HSE gives MgO (R3m) a calculated smallest direct gap of 5.247 eV and a median energy of the optical transitions of 11.58 eV. Measurements on MgO (NaCl type, Fm-3m) find a band gap of 8.0 eV. r²SCAN+D3(BJ) gives TaMo2S3Se3 (Cm) (remark: doubtful: it includes the strain energy of another functional's geometry) a formation energy of -0.96 eV/atom. HSE gives TaB12 (Fm-3m) (remark: doubtful: it includes the strain energy of another functional's geometry) a formation energy of 0.01 eV/atom. GGA-PBEsol predicts that BaSrGeAs2 (P2_1) (-0.75% biaxial strain in the (001) plane) has a volume of 28.4 Å³/atom. DD-r²SCANH predicts that Zn3SiS2F6 (P-3m1) has a calculated band gap of 6.12 eV. HSE predicts that InGa3PSb3 (Amm2) (-1.5% biaxial strain in the (100) plane) (remark: doubtful) has an extinction coefficient at 589 nm of 0.607. v2-sregTM gives Hf2NbSe3Te3 (P3m1) a density of states within about 0.2 eV of the Fermi level of 0.436 states/eV per atom. HSE12s gives Ti4S2Se5Te (P3m1) a calculated band gap of 0.00 eV.